When free-standing 2H-WSe2 monolayer with Fe at the W site is calculated with rev-vdW-DF2, the most stable charge with Fermi level in mid gap is 0.00 e. When a single S adatom on 2% biaxially tensile-strained freestanding monolayer 2H-MoS2 is calculated with HSE06, the most stable charge with Fermi level in mid gap is 0.00 e and the only stable charge is 0.00 e. When substrate-free 1L h-BN with one adsorbed Ru atom is calculated with dielectric-dependent range-separated hybrid r2SCAN, the most stable charge with Fermi level in mid gap is 0.00 e, the highest stable charge is 1 e and the lowest stable charge is -1 e. When chlorine substituting for selenium in a free-standing 2H Janus MoSSe single layer is calculated with HSE06 (remark: a further charge may be stable), the most stable charge with Fermi level in mid gap is 1 e, the highest stable charge is 1 e and the lowest stable charge is 0.00 e.